Calculated properties

Formula	Symmetry	Case	Theory	Remark	Result
bare Cu2O(111)	-	reaction TiCl4 → TiCl3* + Cl* (dissociative adsorption), A_cell = 1.24 nm²	r²SCAN+rVV10	not checked against measurements; includes a rearrangement of the surface; other bonds change too	adsorption energy E_ads of the reactant (negative = exothermic) -3.10 eV
(V_N + H) near the interface of polar-oriented GaN with overlying Si3N4	-	1.5 Å into amorphous Si3N4 from interface 1 (Ga face, (0001), of GaN)	HISS	one site in one model; the defect moves or rebonds away from this site; the passivant doesn't stay bonded at the defect; not checked against measurements	defect passivation energy with a reservoir of H2 molecules and a mid-gap Fermi level in GaN (negative for an exothermic reaction) -0.54 eV
NH4⁺-assisted Si–N cleavage by aqueous HF2⁻ in the Si(CH2SiH3)(OH)2-NHSiH3 model of SiCN	-	associative route in 1 M pre-associated etchant with 3 extra explicit solvent waters	ωB97M-V/SMD//B3LYP-D4	this method missed its lab check; the change with temperature is unreliable; ωB97M-V's Si-N barriers are far below those from measured etch rates	overall free-energy barrier ΔG‡ (80 °C, largest climb from the reactants or any earlier minimum) 69.3 kJ/mol; log10(k_Eyring/s⁻¹) per bond at 80 °C with 1 mol/L pre-associated etchant 2.6
gaseous B(tBu)Cl2	-	name: (tert-butyl)dichloroborane	binary-encounter-Bethe (BEB) theory on G0W0 levels//ωB97X-D3(BJ)	this method missed its lab check	peak total electron-impact ionisation cross-section 20.1 Å²
4H-SiC(0001), with one OH on each top Si atom	-	ordered monolayer of the silanetriol C4H12O3Si (O-H* + R-Si(OH)3 → O-Si(OH)2R* + H2O, R = butyl)	optB88-vdW on rev-vdW-DF2 geometries	not checked against measurements; on the hexagonally stacked one of this polytype's two terraces; the silanes aren't cross-linked; a small difference, which magnifies errors	differential reaction energy per molecule from 3.49 to 4.07 molecules/nm² (negative = favorable) -0.7 eV; differential reaction energy per molecule from 4.07 to 4.88 molecules/nm² (negative = favorable) 2.4 eV
monoclinic HfO2	P21/c, No. 14	pair made of a silicon substitutional on hafnium and a nitrogen interstitial defect, charge +2, spin 1/2, about C1 symmetry, nucleus: O with 1 N at 1.32 Å and 3 Hf at 2.26 to 2.74 Å, 1.32 Å from the atom with the most spin	HSE06	-	¹⁷O HFC principal value Aii (lowest in magnitude) 6.40 MHz; ¹⁷O principal hyperfine coupling constant (middle by magnitude) 9.66 MHz; ¹⁷O HFC principal value Aii (greatest in magnitude) -62.8 MHz; core-polarisation term of the isotropic ¹⁷O HFCC 16.8 MHz
orthorhombic antipolar Hf0.5Zr0.5O2 (space group No. 61, Pbca) containing titanium on 12.5% of its cation sites	-	polar-phase (111) in-plane lattice, ε∥ = 0%, this phase in its lowest-energy epitaxial orientation, single quasirandom Hf14Zr14Ti4O64 supercell	LDA	not checked against measurements	total energy relative to the ferroelectric orthorhombic (Pca2_1) film -12.2 meV per formula unit
cubic In2O3	-	pair made of a molybdenum substitutional on indium and a fluorine interstitial defect, charge +1, spin 1/2, on the In site with 6 O at a mean 2.19 Å, about C1 symmetry, nucleus: O with 1 Mo at 1.94 Å and 3 In at 2.27 to 2.31 Å, 1.94 Å from the atom with the most spin	PBEsol on HSE06 geometries	-	Fermi contact hyperfine coupling a_iso of ¹⁷O 0.71 MHz; axial component of the ¹⁷O hyperfine tensor, (A∥ − A_iso)/2 -7.20 MHz; e²qQ/h for ¹⁷O 2.46 MHz; spin density integrated over the atom's Voronoi cell 0.050 electrons
sixfold-coordinated site on ScF3(100)	-	reaction Sc(OCH3)* + 2 F* → Sc vacancy + ScF2(OCH3)(g) at a top Sc atom (originally bonded to 6 F), 1.62 nm² slab cell	rev-vdW-DF2//r²SCAN+rVV10	not checked against measurements; includes a rearrangement of the surface; the vacancy's form may be peculiar to r2SCAN+rVV10	E_des of the etch product 4.47 eV
the reaction AlH3(N(CH3)3)* → AlH2(N(CH3)3)* + H* on Al/Ni-terminated NiAl(110) precovered with 3.0 (EtCp) per nm²	-	1.64 nm² cell	harmonic transition-state theory on RPBE//rev-vdW-DF2	may be too fast, as any rise to the separated fragments isn't counted	log₁₀ of the forward rate constant kf (s⁻¹) at 200 °C 13.0; log₁₀ of the forward rate constant kf (s⁻¹) at 300 °C 13.1; log₁₀ of the forward rate constant kf (s⁻¹) at 400 °C 13.1
α-cristobalite SiO2(101) with 4.9 single silanols per nm²	-	reaction O-P(NMe2)2* + H2O → O-P(NMe2)(OH)* + HNMe2 (co-reactant's ligand exchange; following O-H* + P(NMe2)3 → O-P(NMe2)2* + HNMe2; the grafted P is bonded to one O of the surface), 1.63 nm² cell	transition-state theory on HSE06-D3(BJ)//r²SCAN+rVV10 with a CCSD(T) cluster correction	r2SCAN+rVV10 missed its lab check on barriers; a higher saddle may lie on the way; a lower path may exist	base-10 logarithm of the forward reaction rate (s⁻¹ per vacant site) for the gaseous reactant at 1 Torr and 100 °C -13.4; base-10 logarithm of the forward reaction rate (s⁻¹ per vacant site) for the gaseous reactant at 1 Torr and 200 °C -9.9; base-10 logarithm of the forward reaction rate (s⁻¹ per vacant site) for the gaseous reactant at 1 Torr and 300 °C -7.6; base-10 logarithm of the forward reaction rate (s⁻¹ per vacant site) for the gaseous reactant at 1 Torr and 400 °C -6.0; decadic logarithm of the unimolecular rate constant (s⁻¹) for reaction of the adsorbed complex at 100 °C -12.0; decadic logarithm of the unimolecular rate constant (s⁻¹) for reaction of the adsorbed complex at 200 °C -6.6
HF* dissociation to F* + H* on F-precovered (8.9 nm⁻²) Si-terminated Mo3Si(110)	-	slab cell with a surface area of 1.35 nm²	RPBE//rev-vdW-DF2	the surface itself rearranges	activation energy from the adsorbed reactant 0.98 eV; transition-state energy relative to the separately adsorbed products 1.30 eV
β-Ga2O3	C2/m	Sr on Ga's site, on the Ga site with 6 O neighbours at a mean 2.00 Å, net spin 1 μB at charge +2 and 2 μB at charge +1	HSE06	the same atoms are lower as another defect; the spin is unsure; may be a broken-symmetry spin state	total mass-weighted distortion ΔQ (+2/+1) 2.45 amu^½ Å; largest atomic displacement between the +2 and +1 charge states 0.25 Å
atomic I adsorbate on Si-terminated NbSi2(10-12) with a preadsorbed I density of 5.2 per nm²	-	slab cell with a surface area of 1.53 nm²	rev-vdW-DF2	-	d_min(I–Si), adsorbate I to surface Si 2.55 Å
reaction Rh(MeCp)(chd)(g) + 12 O2(g) → Rh(s) + 12 CO2(g) + 15/2 H2(g)	-	chd: 1,3-cyclohexadiene	optB88-vdW//rev-vdW-DF2	this method missed its lab check, putting depositions too far uphill	electronic energy change of the reaction, ΔE -47.87 eV; ΔG at 200 °C with each gas at 1 bar -52.35 eV; ΔG at 300 °C with each gas at 1 bar -53.07 eV; ΔG at 400 °C with each gas at 1 bar -53.82 eV
Al	Fm-3m	interstitial Br, under 1 bar each of HBr and H2, if no compound forms	RPBE on rescaled r²SCAN geometries	not checked against measurements; the small cell strains the interstitial, raising its energy	base-10 logarithm of the solid solubility of bromine at 100 °C in atoms per matrix atom -72.5; base-10 logarithm of the solid solubility of bromine at 400 °C in atoms per matrix atom -42.4; base-10 logarithm of the solid solubility of bromine at 800 °C in atoms per matrix atom -28.4